Calculated properties

formula; symmetry; system; functional; remark; result
perovskite SrTiO₃ with 1 Ti replaced by Zr in a supercell of 4 formula units; -; biaxially strained (111) film, ε = +2%, space group P1; DD-PBE0 on r2SCAN+rVV10 geometries; "not checked against measurements; for one orientation of the dopants"; computed band gap 4.2 eV
Zr in the symmetric tilt Σ3(112)/[11̄0] GB of fcc Cu; -; 1 solute atom per 0.63 nm²; RPBE; only its sign in r2SCAN was checked against measurements; Rice-Wang change in work of separation per solute atom, solute at its most stable site on either fracture surface (negative if embrittling) 0.38 eV
elemental silicon-I; -; gallium–carbon complex (Ga(Si)–Cᵢ), charge 0, spin 1/2, about C2v symmetry, nucleus: Ga with 1 C at 1.92 Å and 2 Si at 2.32 Å, part of the defect, 1.92 Å from the atom with the most spin; PBEsol on HSE06 geometries; -; Voronoi atomic spin population ρ 0.004 electrons
the reaction (Cp)* → CHCHCHCHCH* on Si-terminated hexagonal MoSi2(10-11); -; -; harmonic transition-state theory on optB88-vdW//rev-vdW-DF2; the same calculation in rev-vdW-DF2 missed its lab check on barriers; "log10 of the forward rate constant in s⁻¹ at 200 °C 1.2; log10 of the forward rate constant in s⁻¹ at 300 °C 3.1; log10 of the forward rate constant in s⁻¹ at 400 °C 4.4; log10(k_−1/s⁻¹), reverse step, T = 300 °C -1.4"
Nb (columbium); Im3̄m, #229; one carbon atom captured by a single vacancy, C at a site neighboring 6 Nb; RPBE on rescaled r2SCAN geometries; not checked against measurements; "Eb of interstitial C to the vacancy (no ZPE, Eb > 0 for attraction) 0.36 eV; Eb(C–vacancy) for interstitial C (positive = bound, incl. r²SCAN ZPE) 0.37 eV"
the gas-phase reaction CH3CH2NHCH3 → CH3NH2 + C2H4; -; -; ωB97M(2)//PBE0-D3(BJ); the same calculation in ωB97M-V missed its lab check on main-group barriers; activation enthalpy at 298 K (one step) 276.5 kJ/mol
amorphous phase of In-Ga-Zn-O with 1:1:2 cation stoichiometry; -; O atom (bonded to 2 In and 1 Zn at 2.03 to 2.08 Å), quenched sample no. 4, free of defects; r2SCAN; "such values missed their lab check; a learned potential made the glass"; "C_Q(¹⁷O) 5.26 MHz; quadrupolar asymmetry parameter ηQ 0.41"
gas-phase dissociative ionization e⁻ + GeMe2(tBu) → GeMe(tBu)⁺ + CH3 + 2 e⁻; -; -; PBE0-D3(BJ)//ωB97X-D3(BJ); not checked against measurements; minimum energy thermochemically required for the reaction at 0 K 9.43 eV
amorphous Al₂O₃ with 7.2 OH/nm²; -; "reaction C6H6O3P* + H* → C6H6 + HO3P* at a full inhibitor layer of phenylphosphonic acid (bound by PhPO3H2 + OH* → PC6H6O3* + H2O; 3.6 per nm²), 1.11 nm² periodic slab model"; transition-state theory on HSE06-D3(BJ)//r2SCAN+rVV10; "r2SCAN+rVV10 missed its lab check on layers' densities and losses; one patch of a glass that a learned potential made; the slab has a lower form"; "activation energy from the local Arrhenius slope for gaseous product desorption at 250 °C 0.49 eV; log10(k_des/s⁻¹) of the gaseous product at 250 °C 10.2"
splitting of surface-bound Al(CH₃) into one aluminum adatom and adsorbed CH₃ on the (0001) face of cobalt; -; -; rev-vdW-DF2; -; "TS Al···C distance (bond cleavage) 2.34 Å; absolute value of the transition-state imaginary frequency, frozen slab 108 cm-1; Bader charge on the adsorbate in the transition state (net) 0.59 e; ZPE difference between transition state and initial state -0.05 eV"
phosphorus–gallium neutral-atom pair in isolation; -; zero of energy at infinitely separated atoms, lowest electronic state obtained; scalar-relativistic PBE0; not checked against measurements; "two-body interaction energy at 1.8 Å separation -0.138 eV; two-body interaction energy at 2 Å separation -1.661 eV"
outward diffusion of N at the Ir(111) surface; -; the most weakly bound atom of an adsorbed layer of 10.3 N atoms/nm² (6 per cell), with the others left on the surface, from its most stable site 2.15 to 4.3 Å deep to that up to 2.15 Å deep; BEEF-vdW + harmonic transition-state theory on rescaled rev-vdW-DF2 geometries and vibrations; not checked against measurements; "log₁₀[k(200 °C)/s⁻¹] 0.5; log₁₀[k(300 °C)/s⁻¹] 2.8; log₁₀[k(400 °C)/s⁻¹] 4.3"
the gas-phase ligand exchange Rh(CH2CHCH2)3 + AlH(CH3)2 → RhH(CH2CHCH2)2 + Al(CH2CHCH2)(CH3)2; -; -; transition-state theory with Eckart tunneling on PW6B95-D3(BJ)//ωB97X-D3(BJ); not checked against measurements; "log10(k∞/cm³ molecule⁻¹ s⁻¹) at 100 °C -16.7; log10(k∞/cm³ molecule⁻¹ s⁻¹) at 200 °C -16.5; log10(k∞/cm³ molecule⁻¹ s⁻¹) at 300 °C -16.3; log10(k∞/cm³ molecule⁻¹ s⁻¹) at 400 °C -16.1"
4H-carborundum; P6₃mc, #186; silicon vacancy, 4H polytype, charge -3, spin 1/2, on the quasi-cubic site of Si, about Cs symmetry, nucleus: C with 3 Si at 1.78 to 1.79 Å, 3.39 Å from the atom with the most spin, mean of 2 alike; DD-PBE0 on HSE06 geometries; -; "A_iso(¹³C) 13.0 MHz; axial component b of the carbon-13 hyperfine tensor (A∥ = a + 2b) 7.34 MHz; Voronoi atomic spin population ρ 0.077 electrons"
single Cl-for-Co substitution 3.8 Å under the mixed Co–Si termination of CoSi₂(110); -; -; RPBE on rescaled rev-vdW-DF2 geometries; the same calculation in rev-vdW-DF2 missed its lab check on pure metals; formation energy of substitutional Cl on the Co site, with μ_Cl from gas-phase HCl − ½ H₂ and μ_Co from ferromagnetic bulk Co 4.25 eV
MoCl(OH) + O⁺ + 2e⁻ channel in the electron ionization of gas-phase MoOCl(OH); -; -; B2GP-PLYP-D3(BJ)//ωB97X-D3(BJ); not checked against measurements; minimum energy thermochemically required for the reaction at 0 K 20.56 eV
clean Ru(0001); -; "reaction RuCpEt(CO)2 → C9H9O2Ru* + H* (by C-H scission; RuCpEt(CO)2 = dicarbonyl(cyclopentadienyl)(ethyl)ruthenium), supercell area 1.01 nm², p_gas = 10 Pa"; transition-state theory on optB88-vdW//r2SCAN+rVV10; "r2SCAN+rVV10 missed its lab check on sticking probabilities; a lower path may exist; with estimated vibrations"; "log10 of the net turnover frequency in s⁻¹ at 150 °C, neglecting competing reactions 4.2; log10 of the net turnover frequency in s⁻¹ at 250 °C, neglecting competing reactions 4.2; log10 of the net turnover frequency in s⁻¹ at 350 °C, neglecting competing reactions 4.1; log10 of the net turnover frequency in s⁻¹ at 450 °C, neglecting competing reactions 4.1"
fluorinated bixbyite In2O3(111), with 3.4 bridging F per nm², after replacing 2.3 O per nm² by 2 F each; -; 1.78 nm² cell; rev-vdW-DF2//r2SCAN+rVV10; a rebuilt layer, which a real surface needn't reach; change in vacuum level on surface modification, aligned to the potential in the slab interior 0.30 eV
gaseous IrI4; -; name: iridium tetraiodide; ωB97M-V//ωB97X-D3(BJ); "not checked against measurements; a ground state's spin is unsure; probably a little low, as the bonds to iodine come out too short"; vertical detachment energy of the anion 4.45 eV
α-PbO₂-like TiO₂ with Hf occupying 4 of the Ti sites in 8 formula units; -; single quasi-random supercell, zero stress; HSE06 on r2SCAN+rVV10 geometries; "the same calculation in r2SCAN+rVV10 missed its lab check; these methods wrongly put other TiO2 phases below rutile; the α-PbO2-type cell's phonons weren't tested"; total energy referenced to the rutile polymorph -41.2 meV per formula unit
the Σ41 (338)[1-10] symmetric tilt grain boundary in bcc Mo; -; -; PBEsol + Landauer transport; the same calculation in r2SCAN missed its lab check; "RA 0.745 fΩ m²; average probability of electron reflection 48.3 %; area-normalised Landauer conductance, G/A 0.6487 ×10¹⁵ S/m²"
gas-phase dissociative ionization e⁻ + AlCl3(SMe2) → AlCl2(SMe2) + Cl⁺ + 2 e⁻; -; -; B2GP-PLYP-D3(BJ)//ωB97X-D3(BJ); not checked against measurements; minimum energy thermochemically required for the reaction at 0 K 18.12 eV
bare (100) face of TiN; -; "reaction [C4H9O3P]H* + Ru(EtCp)(dmpd) → [C4H9O3P]Ru(EtCp)* + Hdmpd (Ru(EtCp)(dmpd) = (2,4-dimethylpentadienyl)(ethylcyclopentadienyl)ruthenium) at a full inhibitor layer of butylphosphonic acid (bound by BuPO3H2 → PC4H10O3* + ½ H2; 5.6 per nm²), less one molecule per cell,, 1.78 nm² periodic slab model"; r2SCAN+rVV10; "not checked against measurements; from a constrained structure, not a true saddle"; "transition-state energy relative to the separated reactants 3.60 eV; activation energy Ea referenced to the adsorbed state 4.24 eV"
gaseous SnF4(SMe2)⁻; -; doublet, anion of: (dimethyl sulfide)tetrafluorotin; ωB97X-D3(BJ); -; "shortest center-to-ligand Sn-F distance 1.971 Å; maximum centre-to-ligand Sn–F distance 2.034 Å; Sn–S interatomic distance 3.009 Å; narrowest F–Sn–F angle 90 °; maximum F-Sn-F angle 159 °; minimum F-Sn-S angle 78 °"